When SiHI2 adsorbed on the silicon-terminated (112) face of tetragonal MoSi2 already carrying 16.9 silicon adatoms per square nanometer (1.24 nm² surface supercell) is calculated with rev-vdW-DF2 (remark: the surface itself rearranges; the layer rearranges into a lower form than its reference; the layer has a lower arrangement that the search missed), the sum of net atomic Bader charges over the adsorbate is -0.19 e, the work function change upon adsorption, ΔΦ is -0.04 eV and the highest adsorbate normal-mode frequency (harmonic approximation) is 2116 cm⁻¹. When an N atom (in a molecule with no bond to the surface; bonded to 2 C and Si; accepting an H bond from O) of intact adsorbed SiH3(NiPr2) on non-crystalline SiO2 carrying 4.1 OH per nm² of surface (θ = 0.69 nm⁻²) is calculated with HSE06 ΔSCF on r2SCAN+rVV10 geometries (remark: not checked against measurements; one small patch, and a learned potential made the glass; the surface is metastable, as it has a lower form; at best metastable, as a reacted form is lower), the N 1s core-level shift (CLS) referenced to N coordinated by 2 C and Si in gas-phase SiH3(NiPr2) is 0.74 eV.